Task: estimate the r²SCAN result for the (001) facet of copper(II) tungstate (P-1, triclinic) (O termination above Cu, from the bulk band edges).
Answer: ionization potential (IP) 6.6 eV

Task: estimate the r²SCAN result for the (010) surface of LaTaON2 (Fmmm) (ending in O over Ta2N2, from the bulk band edges).
Answer: ionization potential (IP) 5.2 eV

Q: What does r2SCAN with HSE06 band edges give for Al on Sn's site in Sn3GeO8 (Immm) (site 4f at 0.25 0.5 0, in the growth that favours it most)?
A: The E_f(q = +1, E_F = E_VBM) is 1.36 eV, the E_f(q = 0, E_F = E_VBM) is 1.73 eV and the E_f(q = -1, E_F = E_VBM) is 2.74 eV.

Q: What does r²SCAN give for a neutral Ba vacancy in Ba3SrIr2O9 (C2/c) (site 8f at 0.01 0.33 0.59, Ba-rich)?
A: The unrelaxed defect formation energy is 7.76 eV.

Q: What does r2SCAN with HSE06 band edges give for antisite Bi on the In sublattice (Bi(In)) in Bi3InMo2O12 (C2/c, monoclinic) (remark: further charges may be stable)?
A: The FWHM at 300 K of the luminescence from electron capture by a centre of charge +2 is 0.65 eV.

Task: estimate the r²SCAN result for the (10-10) facet of Cl3Nd3O6U (P6_3/m, hexagonal) (Cl termination above Nd, from the bulk band edges) (remark: 4f levels left out).
Answer: ionization potential (IP) 6.1 eV

Task: estimate the r2SCAN+rVV10 with HSE06 band edges result for N on As's site in CaAs (P-62m) (site 2e at 0 0 0.29, in the growth that favours it most).
Answer: E_f(q = 0, E_F = E_VBM) 2.28 eV, E_f(q = -1, E_F = E_VBM) 2.83 eV and E_f(q = -2, E_F = E_VBM) 3.45 eV

Q: What does r2SCAN+rVV10 give for Sb4S3 (R-3m)?
A: The Fermi-level DOS including spin-orbit effects is 0.09 per eV per atom.

Q: What does r²SCAN give for a self-localized hole in elpasolite Cs2F6NaSc (Fm-3m, cubic)?
A: The trapping energy is 1.57 eV, the E_t − E_v is 4.28 eV and the lattice distortion energy is 2.71 eV.

Task: estimate the r²SCAN result for the (110) surface of HoIn3 (Pm-3m) (ending in half a plane of In over HoIn).
Answer: average surface stress (f_xx + f_yy)/2 (positive in tension) 1.1 N/m

Q: What does HSE give for the Cl–N complex (Cl(Se)–N(Se)) in 2H-tungsten diselenide?
A: The binding energy for Cl(Se)^+1 + N(Se)^-1 → (Cl(Se)–N(Se))^0 (isolated defects minus complex) is 0.74 eV.

Task: estimate the r²SCAN result for the (011) facet of lanthanum orthophosphate (P2_1/c, monoclinic) (O termination above O and La, from the bulk band edges).
Answer: ionization potential (IP) 7.4 eV